At the DFT (r2SCAN) level, pyrite-type OsS2 (space group Pa-3) (remark: without LO-TO splitting) shows a top zone-centre optical mode of 460 cm-1.

According to HSE06, of the electrons alone, at long wavelengths, Hf7O10F8 (space group P2/m) has a birefringence of 0.260 and a refraction index of 1.778.

At the DFT (r2SCAN) level, Ir4CdB3 (space group Pmmm) shows a signed spin polarisation of the current (majority +, minority −) of 0.0 %, a minimum plasma energy ħω_p over all directions of 3.23 eV, a highest Drude plasma frequency along any direction of 6.34 eV, a ρλ figure of merit of 13.1 10⁻¹⁶ Ω m², a best-axis resistivity scaling figure of merit ρ0 × λ of 9.1 10⁻¹⁶ Ω m² and a highest ρλ among the transport axes of 36.2 10⁻¹⁶ Ω m².

According to DFT (r2SCAN), Hf2Zr2CN3 (space group R-3m) has a net magnetic moment μ of 0.0 μB per atom.

At the r2SCAN+rVV10 level, Na3TaO4 (space group C2/c) shows a ΔHf of -2.5 eV per atom.

At the r2SCAN+rVV10 level, Cr2GeSe4 (space group C2/m) shows an effective mass of electrons of 0.55 m_e.

At the r2SCAN+rVV10 level, Pd3Hg2 (space group I4/mmm) shows a calculated bandgap of 0.0 eV.

According to r2SCAN, averaged at 300 K, NaCa3Ag2P3 (space group Amm2) has an average effective mass of holes of 0.27 m_e.